Simulation summary

| compound | case | method | remark | result |
|---|---|---|---|---|
| bare (0001)-oriented ruthenium surface | C atom (in C2H4; bonded to 2 H and C, and to 2 Ru of the surface; one of 2 alike) of the adsorbed product of the step Et* → CH2=CH2* + H* (earlier: Et is adsorbed alone), coverage 0.99 per nm² | r²SCAN ΔSCF on r²SCAN+rVV10 geometries | the product may have lower forms | C 1s XPS peak position on a Fermi-referenced binding-energy scale calibrated with one measured line 284.31 eV |
| (101) surface of α-cristobalite SiO2 with a single-silanol density of 4.9 nm⁻² | C atom (in C6H20InN3; bonded to 3 H and N; 1.5 Å above the adsorbate-free surface's top heavy atom; one of 5 alike) of reacted In(NMe2)3 (turned into C6H20InN3 (with H2 from the slab, on O)), coverage 0.61 per nm² | HSE06 ΔSCF on r²SCAN+rVV10 geometries | its lab check passed, but had no case like this; other products may be lower | C 1s BE (vs. E_vac of the adsorbate-free surface, one-point calibration to experiment) 292.14 eV |
| amorphous HfO2 bearing 6.7 OH groups per square nanometer | C atom (bonded to N and 2 C; one of 2 alike) of intact adsorbed benzotriazole, coverage 0.84 per nm² | PBEsol ΔSCF on r²SCAN+rVV10 geometries | its lab check passed, but had no case like this; one small patch, and a learned potential made the glass | C 1s BE (vs. E_vac of the adsorbate-free surface, one-point calibration to experiment) 290.65 eV |
| bare (110)-oriented molybdenum surface | C atom (in C6H14N; bonded to H, N and 2 C; one of 2 alike) of the adsorbed product of the step SiH3(NiPr2) → SiH3* + NiPr2*, coverage 0.89 per nm² | RPBE ΔSCF on r²SCAN+rVV10 geometries | its lab check passed, but had no case like this; the product may have lower forms | C 1s XPS peak position on a Fermi-referenced binding-energy scale calibrated with one measured line 285.60 eV |